{"formula": "SrIn2Ta2O7", "sg": "I4/mmm, no. 139", "xc": "r²SCAN+rVV10", "formation enthalpy [eV per atom]": -2.62}
{"formula": "Ca2Hf5O12", "sg": "P1", "case": "no spin", "xc": "PBE", "formation enthalpy [eV per atom]": -3.38}
{"formula": "GeAsS", "sg": "P-3m1", "xc": "r²SCAN+D4", "formation enthalpy [eV per atom]": -0.17}
{"formula": "CaFeO2Br", "sg": "Cmcm, no. 63", "xc": "r²SCAN+rVV10", "formation enthalpy [eV per atom]": -2.21}
{"formula": "MgCN2 (magnesium cyanamide)", "sg": "P6_3/mmc, no. 194", "xc": "HSE06", "formation enthalpy [eV per atom]": -0.63, "observed": "MgCN2 (R-3m): formation enthalpy = -60.3 kcal/mol (298 K)"}
{"formula": "SrPd2GaGe", "sg": "I4mm, no. 107", "xc": "r2SCAN", "formation enthalpy [eV per atom]": -0.74}
{"formula": "UZr2TaN4", "sg": "P3m1, no. 156", "xc": "r2SCAN", "formation enthalpy [eV per atom]": -1.64}
{"formula": "TlHg2GaSe4", "sg": "P-421c", "xc": "r2SCAN", "formation enthalpy [eV per atom]": -0.47}
{"formula": "Li5NCl2", "sg": "R-3m, no. 166", "xc": "r²SCANh", "formation enthalpy [eV per atom]": -1.28}
{"formula": "GeAs2Te4", "sg": "C2/m, no. 12", "xc": "vdW-DF3-opt2", "formation enthalpy [eV per atom]": -0.01}
{"formula": "CuAlP2S6", "sg": "P-31c", "xc": "r²SCAN+rVV10", "formation enthalpy [eV per atom]": -0.53}
{"formula": "Li3CaMnN3", "sg": "R-3, no. 148", "xc": "PBE", "formation enthalpy [eV per atom]": -0.68}
{"formula": "K3LuBr6", "sg": "P-31c", "xc": "r²SCAN+rVV10", "formation enthalpy [eV per atom]": -2.02}
{"formula": "Si6HBr", "sg": "R3m, no. 160", "xc": "optB86b-vdW", "formation enthalpy [eV per atom]": -0.09}
{"formula": "GaTiTe", "sg": "I4/mmm, no. 139", "xc": "r2SCAN", "formation enthalpy [eV per atom]": -0.53}
{"formula": "Na3CuF4", "sg": "R3m", "xc": "r²SCAN+rVV10", "formation enthalpy [eV per atom]": -2.50}
{"formula": "Na2BaSi2O6", "sg": "P21", "xc": "r2SCAN", "formation enthalpy [eV per atom]": -2.86}
{"formula": "Mn2CrI6", "sg": "Pnnm, no. 58", "xc": "r²SCAN+U+rVV10", "formation enthalpy [eV per atom]": -0.69}
{"formula": "ThHfON2", "sg": "Pnma", "xc": "r2SCAN", "formation enthalpy [eV per atom]": -2.53}
{"formula": "HgCdSe2", "sg": "I-42d, no. 122", "xc": "r²SCAN+rVV10", "formation enthalpy [eV per atom]": -0.47}
{"formula": "LiLuS2", "sg": "C2", "xc": "r2SCAN", "formation enthalpy [eV per atom]": -2.08}
{"formula": "NaBiMnO4", "sg": "P4/nmm, no. 129", "xc": "r²SCAN+U", "formation enthalpy [eV per atom]": -1.63}
{"formula": "NaLiSe", "sg": "Pnma", "xc": "r²SCAN+rVV10", "formation enthalpy [eV per atom]": -1.36}
{"formula": "LiFeF4", "sg": "I-4", "xc": "r²SCAN+U", "formation enthalpy [eV per atom]": -2.67}
{"formula": "Np2In5Sn", "sg": "Pbam", "xc": "r2SCAN", "formation enthalpy [eV per atom]": -0.42}
{"formula": "RhI2Cl", "sg": "C2/m, no. 12", "xc": "r²SCAN+rVV10", "formation enthalpy [eV per atom]": -0.54}
{"formula": "Ni2B6O11", "sg": "C2", "xc": "r²SCAN+U", "formation enthalpy [eV per atom]": -2.33}
{"formula": "KCr2F6", "sg": "P2_1/c, no. 14", "xc": "HSE06", "formation enthalpy [eV per atom]": -2.98}
{"formula": "Pb2GaCl7", "sg": "Pmn21", "xc": "r²SCAN+rVV10", "formation enthalpy [eV per atom]": -1.42}
{"formula": "VO (vanadium monoxide)", "sg": "Pmmn, no. 59", "xc": "HSE06+D3", "formation enthalpy [eV per atom]": -2.46, "observed": "VO (face-centred cubic, Fm-3m): formation enthalpy = -431.8 kJ/mol (298 K)"}
{"formula": "Li5Cr3O8", "sg": "P1, no. 1", "xc": "r²SCAN+U", "formation enthalpy [eV per atom]": -2.27}
{"formula": "NaRa2IO6", "sg": "Fm-3m, no. 225", "xc": "HSE06", "formation enthalpy [eV per atom]": -1.75}